Simulation summary

Task: estimate the LAK on r2SCAN geometries result for an H atom (neighbours Zn at 1.69 Å (which has 3 O), Zn at 1.77 Å (3 O); nearest O at 2.63 and 2.79 Å) at an O vacancy holding one H (charge 0; as H on metal; the missing O was bonded to 1 Ga and 3 Zn; nearest metals Zn at 1.7 Å, Zn at 1.9 Å, Ga at 2.1 Å, Zn at 2.2 Å and In at 3.4 Å) in amorphous InGaZnO$_{4}$ (a-InGaZnO$_{4}$) (remark: a learned potential made the glass; it may ionize in a larger cell; this form is never the stable one in HSE06).
Answer: s-channel spin population in the atom's projector augmented-wave sphere 0.059 electrons